alpha-cristobalite SiO2 (101) surface carrying 4.9 × 10¹⁴ single silanols/cm², band of the O-H stretch of weakly hydrogen-bonded OH bonded to Si (one mode per cell) at the reacting site after the step Ga-O-H* + HfCl4 → Ga-O-HfCl3* + HCl (earlier: GaMe3 binds at O-H and loses Me as CH4, then H2O replaces the grafted group's Me with OH, releasing CH4 (twice)), 1.6 nm² supercell
functional: rev-vdW-DF2
remark: such values missed their lab check in r2SCAN+rVV10; the product may have lower forms
harmonic wavenumber: 3597 cm-1

Ir(111), with a quarter layer of O in fcc hollows (2×2), band of the symmetric Ir-O stretch of O bonded to two Ir and Ru (one mode per cell) at the reacting site after the step RuCp2 → Ru(C5H5)* + C5H5*, 1.0 nm² cell
functional: r2SCAN+rVV10
remark: such values missed their lab check in r2SCAN+rVV10; the product may have lower forms
harmonic wavenumber: 450 cm-1
harmonic wavenumber with D in place of H: 448 cm-1

OH-terminated amorphous HfO2 (6.7 OH nm⁻²), band of the bend of OH bonded to two Hf (mixed with the antisymmetric Hf-O stretch of OH bonded to two Hf; the 5th highest in wavenumber of 5 such; one mode per cell) at the reacting site before the step O-HfCl3* + H2O → O-HfCl2(OH)* + HCl (earlier: HfCl4 binds at O-H and loses Cl as HCl), 1.2 nm² supercell
functional: r2SCAN+rVV10
remark: such values missed their lab check in r2SCAN+rVV10; one small patch, and a learned potential made the glass
harmonic wavenumber: 604 cm-1

bare Si(001) slab with the (2×1) reconstruction, band of the Si-N stretch of NH2 bonded to Si (one mode per cell) at the reacting site after the step NH3(g) → NH2* + H* (at the two atoms of one dimer (bare Si and bare Si)), 2.4 nm² supercell
functional: DFT (PBEsol)
remark: the product may have lower forms
harmonic wavenumber: 824 cm-1

wurtzite gallium(III) nitride, B_Ga-N_i, charge 0, Cs symmetry, local vibrational mode: the 9th highest of 10, in a phonon gap
functional: r2SCAN meta-GGA
remark: its lab check passed, but had no case like this
harmonic wavenumber: 416 cm-1
harmonic wavenumber (¹⁵N in place of ¹⁴N at the defect's N): 415 cm-1
harmonic wavenumber (¹⁰B in place of ¹¹B at the defect's B): 419 cm-1
harmonic wavenumber (¹⁵N in place of ¹⁴N at an N 1.66 Å from the defect's B): 411 cm-1

uncovered (0001) face of ruthenium, band of the antisymmetric C-H stretch of CH3 bonded to Ru and Si (2 modes per cell) at the reacting site before the step SiMe3* → SiMe2* + Me* (earlier: SiMe3(NMe2) dissociates at its bond to NMe2), 1.0 nm² supercell
functional: DFT (PBEsol)
remark: such values missed their lab check in r2SCAN+rVV10
harmonic wavenumber (intensity-weighted mean): 3042 cm-1

β-Si3N4(0001) with 6.0 NH2 and 6.0 NH per nm², band of the N-H stretch of hydrogen-bonded NH2 bonded to Hf and Si (the lower in wavenumber of 2 such; one mode per cell) at the reacting site before the step N-H* + N-Hf(NH2)3* → (N)2Hf(NH2)2* + NH3 (earlier: HfCl4 binds at N-H and loses Cl as HCl, then NH3 replaces the grafted group's Cl with NH2, releasing HCl (three times)), 1.5 nm² cell
functional: r2SCAN+rVV10
remark: such values missed their lab check in r2SCAN+rVV10
harmonic wavenumber: 3262 cm-1
harmonic wavenumber with D in place of H: 2370 cm-1